Calculated properties

Rb2CuBr3Cl in Amm2, on the lattice of Rb2AgBr3Cl by PBEsol => lowest optical phonon frequency at Γ (imaginary shown as negative) 42.94 cm^-1
Y2PdGe in Amm2 by HSE06 => lowest optical phonon frequency at Γ (imaginary shown as negative) 92.01 cm^-1
In$_{3}$Ga$_{2}$P$_{3}$Sb$_{2}$ in R3m, #160, uniaxial strain ε = +2% along [1$\bar{1}$00] by r²SCAN => lowest optical phonon frequency at Γ (imaginary shown as negative) 27.34 cm^-1
laitakarite (Bi4Se3) in R-3m, +2% biaxial strain in the (0001) plane by r2SCAN+D3(BJ) => lowest optical phonon frequency at Γ (imaginary shown as negative) 23.28 cm^-1
GaAl$_{5}$N$_{3}$As$_{3}$ in P3m1, #156 by PET-OMat-S (machine-learned potential) => lowest optical phonon frequency at Γ (imaginary shown as negative) 48.49 cm^-1
HgZn4S5 in I-4 by PBEsol => lowest optical phonon frequency at Γ (imaginary shown as negative) 56.27 cm^-1, average high-frequency dielectric constant 6.771, direction-averaged n(0) 2.602
TeAsCl in P6$_{3}$mc, #186 by rVV10 => lowest optical phonon frequency at Γ (imaginary shown as negative) 27.08 cm^-1
RbH2PO3S in Cm by MACE-MPA-0 (machine-learned potential) => lowest optical phonon frequency at Γ (imaginary shown as negative) 64.97 cm^-1
tantalum telluride (TaTe$_{4}$) in P4/mcc, #124, +3.38% [110]/[001] shear strain by PBEsol => lowest optical phonon frequency at Γ (imaginary shown as negative) 48.21 cm^-1
Ag$_{2}$TeI$_{4}$ in I4/m, #87, biaxial ε$_{∥}$ = -1.6%, (100) plane by r²SCAN => lowest optical phonon frequency at Γ (imaginary shown as negative) 33.95 cm^-1
AgIrS2 in R3m by r²SCAN => lowest optical phonon frequency at Γ (imaginary shown as negative) 20.42 cm^-1
sodium cadmium iridium hydride (NaCdIrH$_{6}$) in F$\bar{4}$3m, #216, in the NaMgIrH$_{6}$ lattice by PBEsol => lowest optical phonon frequency at Γ (imaginary shown as negative) 87.18 cm^-1, average high-frequency dielectric constant 5.247, direction-averaged n(0) 2.291, refractive index difference n$_{e}$ − n$_{o}$ 0.000
hafnium cobalt germanide (HfCoGe$_{2}$) in P4/nmm, #129 by PET-OMat-S (machine-learned potential) => lowest optical phonon frequency at Γ (imaginary shown as negative) 92.56 cm^-1
chromium silicide (Cr$_{3}$Si) in Pm$\bar{3}$n, #223, biaxial ε$_{∥}$ = -3.6%, (001) plane by r²SCAN => lowest optical phonon frequency at Γ (imaginary shown as negative) 226.4 cm^-1
Ni2AuSn in Fm-3m by r²SCAN => lowest optical phonon frequency at Γ (imaginary shown as negative) 132.5 cm^-1
YZnGa3 in I4mm by PBEsol => lowest optical phonon frequency at Γ (imaginary shown as negative) 36.96 cm^-1, phonon-limited basal-plane resistivity at room temperature 20.24 uOhm cm, phonon-limited resistivity along the c axis at room temperature 52.33 uOhm cm, EPC constant λ 0.341, mean free path of electrons at room temperature 9.892 nm